DFT results

## LaPtGa2 [Cmcm], (001) surface, 8.6 Å film
r2SCAN+SOC results
E_vac − E_F: 3.87 eV

## HfNbSn2S8, neutral S vacancy (site 5 of 8) in a sheet, 36-atom cell
r2SCAN+D3(BJ)-ATM results
E_vac − E_F: 5.48 eV

## BCCuY [P4/nmm], (100) slab, 7.1 Å thin film
r2SCAN+rVV10 results
E_vac − E_F: 3.51 eV

## MgCoGa2, (010) film, about 7 Å thick (on the ordered crystal's own axes), with Sn for the outermost Ga
DFT-LDA results
E_vac − E_F: 4.62 eV

## SrAg5In [I-4m2], (100) surface, 7.2 Å film
DFT (PBEsol) results
E_vac − E_F: 4.06 eV

## O2W [Fm-3m], (111) slab, 14.1 Å thin film
optB86b-vdW results
E_vac − E_F: 3.81 eV
lab value: O2W (P21/c): work function 4.95 eV

## GePtSi2Zr2 [Pmn21], (100) slab, 6.0 Å thin film
hybrid DFT (HSE06) results
E_vac − E_F: 4.17 eV

## C3La2MoW [Cm], (010) slab, 6.8 Å thin film
rev-vdW-DF2 results
E_vac − E_F: 3.15 eV

## CaCuMg [Pbcm], (100) slab, 17.1 Å thin film
DFT (r2SCAN) results
E_vac − E_F: 2.82 eV

## AuCuPd2Sn4, slab model of the (10-10) surface, t ≈ 11 Å, outermost Sn atoms replaced with In
hybrid DFT (HSE06) results
E_vac − E_F: 3.97 eV

## Pd5Pt [C2/m], (010) slab, 4.1 Å thin film
DFT (r2SCAN) results
E_vac − E_F: 4.61 eV

## Al2Ge2La, slab model of the (11-20) surface, t ≈ 8 Å, outermost La atoms replaced with Mg
hybrid DFT (HSE06) results
remark: doubtful: this k-mesh is coarse for a metal
E_vac − E_F: 3.91 eV

## GeZr2, slab model of the (100) surface, t ≈ 8 Å, outermost Ge atoms replaced with Sb
DFT (r2SCAN) results
E_vac − E_F: 3.71 eV

## S6Y5 [C2/m], (010) slab, 17.3 Å thin film
DFT (PBEsol) results
E_vac − E_F: 2.97 eV

## AlCCrTa, slab model of the (10-10) surface, roughly 8 angstroms thick, using the ordered phase's crystallographic axes, outermost aluminum atoms replaced by zirconium
HISS results
remark: doubtful
E_vac − E_F: 4.07 eV

## CrRh3 [Pm-3m], (111) slab, 6.5 Å thin film
DFT-LDA results
remark: doubtful
E_vac − E_F: 5.40 eV

## AgAuMgSr [R3m], (11-20) slab, 11.7 Å thin film
r2SCAN+SOC results
E_vac − E_F: 3.42 eV

## Rh4NiZn [C2/m], (100) surface, 13.0 Å film
r2SCAN+rVV10 results
E_vac − E_F: 5.10 eV

## Co7Pt6 [R-3m], (10-11) surface, 4.0 Å film
DFT (r2SCAN) results
E_vac − E_F: 4.98 eV

## Ir2Mg2Sr, slab model of the (100) surface, roughly 11 angstroms thick, using the ordered phase's crystallographic axes, outermost iridium atoms replaced by cobalt
HISS results
remark: doubtful: this k-mesh is coarse for a metal
E_vac − E_F: 3.36 eV

## FeIrRhSc [F-43m], (110) slab, 4.4 Å thin film
BEEF-vdW results
E_vac − E_F: 4.05 eV

## Hf2ScSi2 [P4/mbm], (100) slab, 14.0 Å thin film
DFT (r2SCAN) results
E_vac − E_F: 3.72 eV

## Co3VZr2 [P63/mmc], (10-10) slab, 13.0 Å thin film
vdW-DF3-opt1 results
E_vac − E_F: 3.83 eV

## Ag4SbSn [P4/mmm], (110) slab, 10.5 Å thin film
r2SCAN+D3(BJ) results
E_vac − E_F: 4.39 eV